First-principles data

When the (1 0 0) surface of Li₂PbGeSe₄ (No. 121) (3.4 Å slab) is calculated with optPBE-vdW, the ionization potential is 5.84 eV.

We ran PBEsol on the (100) surface of NaAg2AsO4 (I-42m) (7.4 Å film) and found that its ionization potential is 5.75 eV.

When a nanosheet of HfSn₂S₄Se₂ (No. 12) (N = 2 layers) is calculated with rVV10, the ionization potential is 6.17 eV.

We ran rVV10 on a sheet of WMoS4 (Cmm2) (1 layer) and found that its ionization potential is 5.98 eV.

When the (0 0 1) surface of YIrO₄ (No. 14) (3.6 Å slab) is calculated with SCAN+rVV10, the ionization potential is 5.29 eV.

We ran r²SCAN on the (112̄0) surface of caesium hexafluoroplatinate(IV) (No. 164) (9.3 Å slab) and found that its ionization potential is 6.48 eV.

We ran TASK on the (112̄0) surface of SrMgSe₂ (No. 166) (10.3 Å slab) and found that its ionization potential is 4.28 eV.

When the (1 0 0) surface of KAuTe₂ (No. 127) (4.0 Å slab) is calculated with LDA, the ionization potential is 5.14 eV.

We ran PBEsol on the (112̄0) surface of Al₂AsSb (No. 156) (4.2 Å slab) and found that its ionization potential is 5.49 eV.

We ran HSE06 on the (1 0 0) surface of BaVNiP₂ (No. 119) (3.9 Å slab) and found that its ionization potential is 4.31 eV.

We ran SCAN+rVV10 on the (1 1 0) surface of Al₂SiS (No. 122) (15.7 Å slab) and found that its ionization potential is 5.29 eV.

We ran HSE06+D3 on a sheet of Hf2SnS4Se2 (Cm) (1 layer) (remark: doubtful) and found that its ionization potential is 6.69 eV.

We ran HSEsol on the (1 0 0) surface of orthorhombic perovskite bismuth indate (No. 33) (11.9 Å slab) and found that its ionization potential is 6.85 eV.

We ran HISS on the (001) surface of K2MgH3F (Immm) (13.3 Å film) and found that its ionization potential is 4.60 eV.

We ran TASK on a (010) surface slab of Cd₄ZnS₅ (~10 Å thick ({110} of the parent cubic lattice), outermost S replaced by Te) and found that its ionization potential is 4.92 eV.

When the (010) surface of RbInP (C2/m) (4.2 Å film) is calculated with r²SCAN, the ionization potential is 2.19 eV.

We ran HSEsol on the (0 0 1) surface of CaYAgS₃ (No. 11) (8.8 Å slab) and found that its ionization potential is 5.73 eV.

When the (0 1 0) surface of Ag₂SiTe₃ (No. 36) (3.8 Å slab) is calculated with HSE12s, the ionization potential is 5.71 eV.

We ran HISS on the (001) surface of VNbO4 (C2/m) (18.7 Å film) (remark: doubtful: this k-mesh is coarse for a metal) and found that its ionization potential is 6.48 eV.

When a nanosheet of MoSSe (No. 160) (N = 4 layers) is calculated with HSE06+D3 (remark: doubtful), the ionization potential is 4.95 eV.

We ran rVV10 on a nanosheet of TiSnPt₂Se₈ (No. 8) (N = 2 layers) and found that its ionization potential is 5.44 eV.

We ran r²SCAN on the (1 0 0) surface of In₅P₂As₃ (No. 5) (14.2 Å slab) and found that its ionization potential is 4.80 eV.

When a nanosheet of copper monoiodide is calculated with r²SCAN, the ionization potential is 4.95 eV.

We ran r2SCAN+SOC on the (100) surface of CsCuS (Cmcm) (7.9 Å film) and found that its ionization potential is 2.70 eV.